Task: estimate the r2SCAN result for ordered Ti$_2$In$_{0.5}$Ga$_{2.5}$ (P4/m).
Answer: mean Bader charge (Ti) 1.05 e, mean Bader charge (In) -0.70 e and mean Bader charge (Ga) -0.70 e

Q: What does r2SCAN give for RhPtBi$_2$ (Pm)?
A: The formation energy is -0.1 eV/atom.

Q: What does r2SCAN give for HfFeRuGa (I$\bar{4}$m2)?
A: The mean Bader basin volume (Hf) is 12.7 Å³, the mean Bader basin volume (Fe) is 13.6 Å³, the mean Bader basin volume (Ru) is 19.0 Å³ and the mean Bader basin volume (Ga) is 13.6 Å³.

Q: What does r2SCAN+rVV10 give for LaAgSnTe3 (Cmcm)?
A: The band centre from the valence band top (filled shells, Sn 5s) is -6.14 eV, the electrons per atom (filled shells, Sn 5p) is 1.7, the electrons per atom (filled shells, Te 5s) is 1.8, the band centre from the valence band top (filled shells, Te 5s) is -10.80 eV, the electrons per atom (filled shells, Te 5p) is 4.5 and the band centre from the valence band top (filled shells, Te 5p) is -2.18 eV.

Task: estimate the r2SCAN result for BaMg$_7$Zn$_5$ (Imm2).
Answer: mean Bader basin volume (Ba) 28.2 Å³, mean Bader basin volume (Mg) 10.3 Å³ and mean Bader basin volume (Zn) 31.3 Å³

Task: estimate the r2SCAN result for Sc$_3$NSe (Cmcm).
Answer: plasma frequency 3.29 eV, rms Fermi velocity 3.46 ×10⁵ m/s, resistivity times mean free path 16.1 ×10⁻¹⁶ Ω m², lowest plasma frequency 2.79 eV, highest plasma frequency 3.90 eV and resistivity times mean free path along best axis 11.5 ×10⁻¹⁶ Ω m²

Q: What does r2SCAN give for Sc4PdZnAl2 (R-3m)?
A: The formation energy is -0.6 eV/atom.

Q: What does HSE06 give for AmSbO$_4$ (P2$_1$/c)?
A: The calculated least direct gap is 2.34 eV.